Simulation summary

Sm2HfN3 [Fddd] | r2SCAN meta-GGA (remark: 4f moments left out) | net magnetic moment 0.00 μB per atom
CsSc12As6Te9 [P-62m] | r2SCAN+rVV10 | volume 28.4 Å³ per atom
AcCdSbSe(1 0 3) [Pmmn] | r2SCAN+rVV10 | work function 3.65 eV
ZnBe<sub>2</sub>O<sub>3</sub> [Cmc2<sub>1</sub>] | r2SCAN+rVV10 | density 4.47 g/cm³ | energy above competing phases 17 meV/atom | cohesive energy 5.55 eV/atom